Zr$_{3}$V$_{2}$Zn [#123] | HSE06 (remark: not the ground state; doubtful: it relaxed to a cell whose proportions differ from the given one's by over 8%) | lowest zone-center optical phonon frequency (negative if imaginary) 58.51 cm^-1
CoCu5 [P4/mmm], on the lattice of CoPt5 | HSE06 (remark: doubtful: the run may have ended in a false, metastable or unconverged electronic or spin state) | lowest zone-center optical phonon frequency (negative if imaginary) -71.13 cm^-1
scheelite-type YVO$_{4}$, uniaxial strain ε = +1% along [001] | PBEsol | lowest zone-center optical phonon frequency (negative if imaginary) 146.4 cm^-1 | mean high-frequency relative permittivity 5.047 | long-wavelength refractive index n$_{∞}$ averaged over polarisation directions 2.247 | double refraction (n$_{e}$ − n$_{o}$) -0.100 [measured: unstrained YVO4 (tetragonal, I41/amd): refractive index 2.1 (single crystal, average index), size of the birefringence 0.23 (single crystal, at 589 nm)]
In$_{5}$P$_{3}$AsSb [#8] | PET-MAD-S 1.6 (machine-learned potential) | lowest zone-center optical phonon frequency (negative if imaginary) 46.94 cm^-1
Cu2CdGeSSe3 [Cm], at 2 GPa | PET-OMat-S (machine-learned potential) | lowest zone-center optical phonon frequency (negative if imaginary) 39.19 cm^-1
8H-ZnS [#186], at p = 12 GPa | r2SCAN | lowest zone-center optical phonon frequency (negative if imaginary) 30.88 cm^-1 | κ$_{l}$,avg (300 K) 24.34 W/(m·K) | c-axis lattice thermal conductivity at 300 K 20.58 W/(m·K) | Tr(κ$_{L}$)/3 at 300 K with zero isotopic mass variance 27.90 W/(m·K) [measured: ZnS (cubic, F-43m) at ambient pressure: thermal conductivity 0.27 W/(cm K), or 27 W/(m K) (300 K); ZnS (zincblende, F-43m) at ambient pressure: thermal conductivity 0.264 W/(cm K), or 26.4 W/(m K) (273 K)]
LuH$_{2}$O$_{2}$Cl [#11] | PBEsol | lowest zone-center optical phonon frequency (negative if imaginary) 98.87 cm^-1
SrCu$_{3}$O$_{4}$ [#65], uniaxial strain ε = -1.5% along [010] | r2SCAN | lowest zone-center optical phonon frequency (negative if imaginary) 120.5 cm^-1
Nb$_{5}$VMo$_{2}$ [#5], [100] axis strained by -4.5%, remaining dimensions unchanged | PET-OMat-S (machine-learned potential) | lowest zone-center optical phonon frequency (negative if imaginary) 151.3 cm^-1
ZnVF$_{6}$ [#149] | MACE-MPA-0 (machine-learned potential) | lowest zone-center optical phonon frequency (negative if imaginary) 115.5 cm^-1
Nb$_{2}$Sn [#65] | HISS+SOC | lowest zone-center optical phonon frequency (negative if imaginary) 107.6 cm^-1
Ta$_{6}$O [#12], +2.4% biaxial strain parallel to (001), zero out-of-plane strain | SevenNet-0 (machine-learned potential) | lowest zone-center optical phonon frequency (negative if imaginary) 40.17 cm^-1